{"formula": "Cu", "sg": "Fm-3m, #225", "case": "ordered alloy with Hf substituting for 1 of 16 Cu atoms, neutral Cu15Hf cell of symmetry Im-3m, in tension along [110], other stresses relaxed", "xc": "DFT (r2SCAN)", "deformation energy ΔE at 1% strain in tension [meV atom⁻¹]": 0.4, "deformation energy ΔE at 2.5% strain in tension [meV atom⁻¹]": 2.5, "deformation energy ΔE at 3.8% strain in tension [meV atom⁻¹]": 5.2, "deformation energy ΔE at 4.4% strain in tension [meV atom⁻¹]": 6.7, "deformation energy ΔE at 5% strain in tension [meV atom⁻¹]": 8.3, "deformation energy ΔE at 5.5% strain in tension [meV atom⁻¹]": 9.6}
{"formula": "tetragonal Mo5Si3", "sg": "I4/mcm, #140", "case": "W5Si3-type structure, in tension along [100], other stresses relaxed", "xc": "DFT (r2SCAN)", "deformation energy ΔE at 1% strain in tension [meV atom⁻¹]": 1.6, "deformation energy ΔE at 2.5% strain in tension [meV atom⁻¹]": 9.2, "deformation energy ΔE at 5% strain in tension [meV atom⁻¹]": 33.9, "deformation energy ΔE at 7.5% strain in tension [meV atom⁻¹]": 69.6, "deformation energy ΔE at 10% strain in tension [meV atom⁻¹]": 112.9, "deformation energy ΔE at 12.5% strain in tension [meV atom⁻¹]": 160.4}
{"formula": "Co", "sg": "P63/mmc", "case": "in tension along [2-1-10], other stresses relaxed", "xc": "DFT (PBEsol)", "deformation energy ΔE at 1% strain in tension [meV atom⁻¹]": 1.0, "deformation energy ΔE at 2.5% strain in tension [meV atom⁻¹]": 5.8, "deformation energy ΔE at 5% strain in tension [meV atom⁻¹]": 20.2, "deformation energy ΔE at 6.2% strain in tension [meV atom⁻¹]": 29.5, "deformation energy ΔE at 7.5% strain in tension [meV atom⁻¹]": 39.5, "deformation energy ΔE at 8.1% strain in tension [meV atom⁻¹]": 44.4}
{"formula": "W", "sg": "Im-3m, #229", "case": "ordered alloy with S substituting for 1 of 16 W atoms, neutral W15S cell of symmetry P4mm, in tension along [100], other stresses relaxed", "xc": "DFT (r2SCAN)", "remark": "the cell distorts with no load, and only one orientation of that was followed", "deformation energy ΔE at 11.2% strain in tension [meV atom⁻¹]": 157.2, "deformation energy ΔE at 12.5% strain in tension [meV atom⁻¹]": 186.2, "deformation energy ΔE at 15% strain in tension [meV atom⁻¹]": 238.6, "deformation energy ΔE at 17.5% strain in tension [meV atom⁻¹]": 290.3, "deformation energy ΔE at 20% strain in tension [meV atom⁻¹]": 340.5}
{"formula": "cubic Mo3Al", "sg": "Pm-3n, #223", "case": "Cr3Si-type structure, in tension along [110], other stresses relaxed", "xc": "DFT (r2SCAN)", "deformation energy ΔE at 15% strain in tension [meV atom⁻¹]": 233.2, "deformation energy ΔE at 17.5% strain in tension [meV atom⁻¹]": 298.1, "deformation energy ΔE at 20% strain in tension [meV atom⁻¹]": 365.0, "deformation energy ΔE at 22.5% strain in tension [meV atom⁻¹]": 432.6, "deformation energy ΔE at 25% strain in tension [meV atom⁻¹]": 499.6, "deformation energy ΔE at 27.5% strain in tension [meV atom⁻¹]": 565.0}
{"formula": "cubic BeSe", "sg": "F-43m, #216", "case": "in tension along [100], other stresses relaxed", "xc": "DFT (r2SCAN)", "remark": "past the first instability in r2SCAN", "deformation energy ΔE at 30% strain in tension [meV atom⁻¹]": 486.5, "deformation energy ΔE at 32.5% strain in tension [meV atom⁻¹]": 563.2, "deformation energy ΔE at 35% strain in tension [meV atom⁻¹]": 643.5, "deformation energy ΔE at 37.5% strain in tension [meV atom⁻¹]": 727.0, "deformation energy ΔE at 40% strain in tension [meV atom⁻¹]": 813.3, "deformation energy ΔE at 42.5% strain in tension [meV atom⁻¹]": 901.8}
{"formula": "cubic CuI", "sg": "F-43m, #216", "case": "in tension along [100], other stresses relaxed", "xc": "DFT (r2SCAN)", "deformation energy ΔE at 15% strain in tension [meV atom⁻¹]": 53.2, "deformation energy ΔE at 17.5% strain in tension [meV atom⁻¹]": 72.8, "deformation energy ΔE at 20% strain in tension [meV atom⁻¹]": 95.5, "deformation energy ΔE at 22.5% strain in tension [meV atom⁻¹]": 121.1, "deformation energy ΔE at 25% strain in tension [meV atom⁻¹]": 149.6, "deformation energy ΔE at 27.5% strain in tension [meV atom⁻¹]": 180.7}
{"formula": "TiN", "sg": "Fm-3m", "case": "ordered alloy with S on 1 of 8 N sites, neutral Ti8N7S cell of symmetry Fm-3m, in tension along [100], other stresses relaxed", "xc": "DFT (r2SCAN)", "deformation energy ΔE at 15% strain in tension [meV atom⁻¹]": 201.1, "deformation energy ΔE at 17.5% strain in tension [meV atom⁻¹]": 245.8, "deformation energy ΔE at 20% strain in tension [meV atom⁻¹]": 289.8}
{"formula": "cubic ZrN", "sg": "Fm-3m, #225", "case": "in tension along [111], other stresses relaxed", "xc": "DFT (r2SCAN)", "deformation energy ΔE at 1% strain in tension [meV atom⁻¹]": 1.2, "deformation energy ΔE at 2.5% strain in tension [meV atom⁻¹]": 7.6, "deformation energy ΔE at 5% strain in tension [meV atom⁻¹]": 30.2, "deformation energy ΔE at 7.5% strain in tension [meV atom⁻¹]": 67.2, "deformation energy ΔE at 10% strain in tension [meV atom⁻¹]": 118.3, "deformation energy ΔE at 12.5% strain in tension [meV atom⁻¹]": 182.9}
{"formula": "tetragonal BaTiO3", "sg": "P4mm, #99", "case": "tetragonal perovskite structure, in tension along [101], other stresses relaxed", "xc": "DFT (r2SCAN)", "remark": "in r2SCAN the structure is unstable, or nearly so, even before it's strained; past the peak, where the crystal may have given way", "deformation energy ΔE at 12.8% strain in tension [meV atom⁻¹]": 54.4}
{"formula": "cubic SiC", "sg": "F-43m, #216", "case": "in shear on (001) along [110], other stresses relaxed", "xc": "DFT (r2SCAN)", "elastic strain energy per atom at a shear strain of 1.4% [meV atom⁻¹]": 1.7, "elastic strain energy per atom at a shear strain of 3.5% [meV atom⁻¹]": 10.3, "elastic strain energy per atom at a shear strain of 7% [meV atom⁻¹]": 41.1, "elastic strain energy per atom at a shear strain of 10.5% [meV atom⁻¹]": 91.6, "elastic strain energy per atom at a shear strain of 14% [meV atom⁻¹]": 160.3, "elastic strain energy per atom at a shear strain of 17.5% [meV atom⁻¹]": 245.3}
{"formula": "GaAs", "sg": "F-43m, #216", "case": "ordered alloy with Si substituting for 1 of 8 Ga atoms, neutral Ga7SiAs8 cell of symmetry F-43m, in shear on (111) along [11-2], other stresses relaxed", "xc": "DFT (r2SCAN)", "elastic strain energy per atom at a shear strain of 1.4% [meV atom⁻¹]": 0.3, "elastic strain energy per atom at a shear strain of 3.5% [meV atom⁻¹]": 1.6, "elastic strain energy per atom at a shear strain of 7% [meV atom⁻¹]": 5.9, "elastic strain energy per atom at a shear strain of 10.5% [meV atom⁻¹]": 13.2, "elastic strain energy per atom at a shear strain of 14% [meV atom⁻¹]": 23.9, "elastic strain energy per atom at a shear strain of 17.5% [meV atom⁻¹]": 38.2}
{"formula": "cubic HfN", "sg": "Fm-3m, #225", "case": "in shear on (111) along [11-2], other stresses relaxed", "xc": "DFT (r2SCAN)", "remark": "past the first instability in r2SCAN", "elastic strain energy per atom at a shear strain of 49% [meV atom⁻¹]": 1084.0}
{"formula": "cubic BaF2", "sg": "Fm-3m, #225", "case": "fluorite-type structure, in tension along [100], other stresses relaxed", "xc": "DFT (r2SCAN)", "remark": "past the first instability in r2SCAN", "deformation energy ΔE at 47.5% strain in tension [meV atom⁻¹]": 898.5, "deformation energy ΔE at 50% strain in tension [meV atom⁻¹]": 983.7, "deformation energy ΔE at 52.5% strain in tension [meV atom⁻¹]": 1070.1, "deformation energy ΔE at 55% strain in tension [meV atom⁻¹]": 1157.4, "deformation energy ΔE at 57.5% strain in tension [meV atom⁻¹]": 1245.3}
{"formula": "cubic Ru", "sg": "Fm-3m, #225", "case": "in biaxial tension in (110), equal strains in the plane, free along its normal", "xc": "DFT (r2SCAN)", "E_strain at 0.8% biaxial strain [meV atom⁻¹]": 3.6, "E_strain at 2% biaxial strain [meV atom⁻¹]": 22.3}